YInN2 (P4/mmm), (110)-oriented surface, film 9.5 angstroms in thickness by DFT-PBEsol => E_vac − E_F 3.7 eV
InAlAs2 (P3m1) by DFT-PBEsol => formation enthalpy -0.3 eV/atom
Li2LuCl5 (I4/m), (100)-oriented surface, film 12.1 angstroms in thickness by DFT-PBE (remark: doubtful: it includes the strain energy of another functional's geometry) => specific surface energy 0.4 J m-2
MoSSe, P substituting for S in a sheet, 8.33% P by DFT-PBE => net spin magnetic moment per cell 1 μ_B, largest single-site spin moment (m_max) 0.135 μ_B